First-principles data

compound & space group & functional & result \\
\hline
orthorhombic In$_{2}$MnBr$_{4}$ & Fddd & r2SCAN+U+rVV10 & energy of formation -0.9 eV per atom \\
tetragonal Zn$_{3}$Zr$_{12}$Sc & P4/mmm & r2SCAN & reflectance (450 nm) 57 %; reflectance (550 nm) 58 %; reflectance (633 nm) 62 %; reflectance (650 nm) 63 % \\
Bi2ZnO4 & P42/mbc & r2SCAN & quadrupole coupling size (Zn) 4.58 MHz; highest NQR line (Zn) 1.27 MHz \\
monoclinic PdYBaSe$_{3}$ & P2$_{1}$/m & r2SCAN+rVV10 & mean Bader basin volume (Ba) 27.0 Å³; mean Bader basin volume (Y) 15.2 Å³; mean Bader basin volume (Pd) 19.2 Å³; mean Bader basin volume (Se) 33.7 Å³ \\